Computed values

r2SCAN predicts that La2Rh5B4 (Fmmm, #69) has a high-energy cut-off of the phonon spectrum of 85 meV. r2SCAN predicts that TiSb2 (I4/mcm, #140) has a high-energy cut-off of the phonon spectrum of 34 meV. PBEsol+SOC gives Pd5TlP (P4/mmm, #123) a high-energy cut-off of the phonon spectrum of 42 meV. r2SCAN predicts that La3Pd4Si4 (Immm, #71) has a high-energy cut-off of the phonon spectrum of 46 meV. r2SCAN gives alpha-PdBi2 (C2/m) a high-energy cut-off of the phonon spectrum of 20 meV. PBEsol+SOC predicts that HfNiCuSi2 (I-4m2, #119) has a high-energy cut-off of the phonon spectrum of 66 meV. r2SCAN predicts that fluorite-type TmH2 has a high-energy cut-off of the phonon spectrum of 150 meV. r2SCAN predicts that BaZn2Si2 (I4/mmm, #139) has a high-energy cut-off of the phonon spectrum of 47 meV. r2SCAN gives TbNiAl2 (Cmcm, #63) a high-energy cut-off of the phonon spectrum of 46 meV. r2SCAN gives ScNi6P4 (P-6m2, #187) a high-energy cut-off of the phonon spectrum of 52 meV. r2SCAN predicts that Re3As7 (Im-3m, #229) has a high-energy cut-off of the phonon spectrum of 34 meV. PBEsol+SOC predicts that NiCuSb2 (P-3m1, #164) has a high-energy cut-off of the phonon spectrum of 31 meV. r2SCAN gives NbNiAs (Pnma) a high-energy cut-off of the phonon spectrum of 36 meV. r2SCAN gives D019 Ti3Ga a high-energy cut-off of the phonon spectrum of 37 meV. PBEsol+SOC gives TaW7 (P4/mmm, #123) a high-energy cut-off of the phonon spectrum of 28 meV. r2SCAN predicts that TaNbPt2 (Cmmm, #65) has a high-energy cut-off of the phonon spectrum of 32 meV. r2SCAN predicts that D023-ZrGa3 (I4/mmm, #139) has a high-energy cut-off of the phonon spectrum of 32 meV. r2SCAN predicts that YPtIn (P-62m, #189) has a high-energy cut-off of the phonon spectrum of 23 meV. r2SCAN predicts that ZrCuSiAs (P4/nmm, #129) has a high-energy cut-off of the phonon spectrum of 41 meV. r2SCAN predicts that ScZr3Sn2C2 (P3m1, #156) has a high-energy cut-off of the phonon spectrum of 70 meV. r2SCAN gives YNi2B2C (I4/mmm, #139) a high-energy cut-off of the phonon spectrum of 160 meV. r2SCAN gives Y3Pd5 (Cmcm) a high-energy cut-off of the phonon spectrum of 23 meV. r2SCAN gives Ti2BN (Cmcm, #63) a high-energy cut-off of the phonon spectrum of 100 meV. r2SCAN predicts that Dy4Sb3 (I-43d, #220) has a high-energy cut-off of the phonon spectrum of 19 meV.